Simulation summary

crystal	space group	expt.	functional	remark	result
orthorhombic Pb₄TeBr₆	Imm2	-	r²SCAN+rVV10	-	mean atomic volume 30.8 A^3/atom
orthorhombic Na₂ZrO₃	Fddd	-	r²SCAN	-	mean atomic volume 12.3 A^3/atom
monoclinic Pt₃Ag₂Au₄(201) surface	C2/m	-	r²SCAN+rVV10	-	surface energy 1.48 J m-2
GaP	-	density 4.136 g/cm³ (zincblende), cohesive energy 167 kcal/mol (atomization energy per formula unit)	r²SCAN+rVV10	-	ρ 4.16 g/cm^3; ΔE vs. competing phases -438 meV per atom; E_coh 3.80 eV atom⁻¹
Sc2CF	I41/amd	-	r²SCAN	-	γ (most stable face and termination) 0.71 J m-2; electron work function for the energetically most favorable surface orientation and termination 2.62 eV
tetragonal ZrGe₂	I4₁/amd	-	r²SCAN	-	bulk modulus K 117 GPa
2H-NbSe₂	P6₃/mmc	-	r²SCAN+rVV10	the magnetic order is undecided	magnetic moment 0.29 μB/atom
orthorhombic Ti₅AlGeSi₈(001) surface	Amm2	-	r²SCAN	-	r2SCAN molecular adsorption energy of N₂ -0.45 eV
tetragonal Ni₈Ir	I4/mmm	-	r²SCAN	-	largest atomic magnetic moment 0.90 μ_B; saturation magnetic polarisation Js 0.85 T; abs((N_↑ − N_↓)/(N_↑ + N_↓)) at EF 69 %; energy by which FM order is favored over the best competing order 80 meV per magnetic atom
monoclinic Ba₇LaCoFe₃S₁₆	Pm	-	r²SCAN+rVV10	-	mean atomic volume 25.1 A^3/atom
monoclinic CeZr₅C₄N₂	P2₁/m	-	PBEsol	-	mean atomic volume 13.0 A^3/atom
orthorhombic ScGeSe₃	Cmc2₁	-	r²SCAN+D4	-	ρ 4.88 g/cm^3; ΔE vs. competing phases 102 meV per atom; total DOS at the Fermi energy 0.22 per eV per atom